DFT results

[OFR2] SnSe₃ in P4/nmm, tetragonal: mean atomic volume = 25.0 Å^3/atom
[DFT-PBEsol] Hf6CoGa2 in P-62m, at 4 GPa: mean atomic volume = 18.0 Å^3/atom
[DFT-HSE06] Au₈Zn₃ in C2/m, monoclinic: mean atomic volume = 16.7 Å^3/atom
[mBEEF] LaCoIr in Imma: mean atomic volume = 16.9 Å^3/atom